DFT results

r2SCAN+rVV10 gives Ca3Pd2Bi3 in Cmcm a states at the Fermi level per eV per atom of its element (Ca 3d) of 0.17, a states at the Fermi level per eV per atom of its element (Pd 4d) of 0.24, a states at the Fermi level per eV per atom of its element (Bi 6s) of 0.027 and a states at the Fermi level per eV per atom of its element (Bi 6p) of 0.40.